Calculated properties

WC predicts that CaPdNiP2 [F222] has a mean density of states in a window of roughly ±0.4 eV centred on E$_F$ of 0.471 states/eV per atom. DFT-LDA gives VMoSi$_3$Ge [#8] a mean density of states in a window of roughly ±0.4 eV centred on E$_F$ of 0.340 states/eV per atom. r2SCAN meta-GGA gives Ca$_8$ZnAg$_3$ [#89] a mean density of states in a window of roughly ±0.4 eV centred on E$_F$ of 0.740 states/eV per atom and a highest Gamma-point phonon wavenumber of the calculated cell of 177.6 cm^-1. DFT-LDA gives Hf$_2$CrN [#164] a mean density of states in a window of roughly ±0.4 eV centred on E$_F$ of 0.742 states/eV per atom and a highest spin magnetic moment among all atomic sites of 1.753 Bohr magnetons. DFT-LDA gives TaGaB [#11] a mean density of states in a window of roughly ±0.4 eV centred on E$_F$ of 0.359 states/eV per atom. DFT-LDA gives SiGeS$_2$Se$_2$ [#12] a mean density of states in a window of roughly ±0.4 eV centred on E$_F$ of 0.243 states/eV per atom. HSE06 hybrid DFT gives Ga$_2$Al$_2$Sb$_3$P$_7$ [#44] a mean density of states in a window of roughly ±0.4 eV centred on E$_F$ of 0.163 states/eV per atom. GGA-PBEsol predicts that Ir$_3$Ru [#44] has a mean density of states in a window of roughly ±0.4 eV centred on E$_F$ of 1.073 states/eV per atom, a highest Gamma-point phonon wavenumber of the calculated cell of 228.3 cm^-1 and a mixing energy relative to Ru and Ir in the P63/mmc structure of -49.78 meV/atom.